Calculated properties

[GGA-PBEsol] K5AgO2Te (P4/mmm): E_f = -1.02 eV atom⁻¹